dinickel silicide (Pmmn, No. 59), keeping the Ni2Ge lattice
functional: HSE06 hybrid DFT
calculated energy band gap: 0.0 eV
measured: unstrained Ni2Si (Pnma): band gap = 0 eV (metallic, no gap)

Cd2HgMgS4 (I-42m, No. 121), -1% (001) biaxial strain
functional: B3LYP+SOC
calculated energy band gap: 2.4 eV

Al2BaTe4 (Cccm, No. 66)
functional: DD-RSH-CAM
calculated energy band gap: 2.7 eV

CaCd2Cs2Te4 (C2/m, No. 12)
functional: DD-PBE0
calculated energy band gap: 2.6 eV

GaMgRhTi (F-43m, No. 216)
functional: PBEsol+DMFT
calculated energy band gap: 0.7 eV

alpha-SnS (Pnma), +2% biaxial strain in the (100) plane
functional: evGW0@r2SCAN
remark: doubtful: the result may owe much to the strain of another method's geometry
calculated energy band gap: 1.7 eV
measured: unstrained SnS (orthorhombic, Pnma): band gap = 1.08 eV (single crystal, 300 K, indirect, optical absorption)

Cs2MgSiTe4 (I-42m, No. 121)
functional: DD-r2SCANH
calculated energy band gap: 2.9 eV

In2La3 (Immm, No. 71), -3.6% equibiaxial strain in (010), other strain components zero
functional: HSEsol+SOC
calculated energy band gap: 0.0 eV

CaNPd (P4/mmm, No. 123)
functional: r2SCAN meta-GGA
calculated energy band gap: 0.0 eV

trigonal selenium
functional: HSE06+D3(BJ)
calculated energy band gap: 1.6 eV
measured: band gap = 1.8 eV (grey (trigonal))

Mg2TiZn6 (P6/mmm, No. 191)
functional: r2SCAN+D3(BJ)-ATM
calculated energy band gap: 0.0 eV

F2GdO2Y (C2/m, No. 12)
functional: HSE06 hybrid DFT
calculated energy band gap: 6.4 eV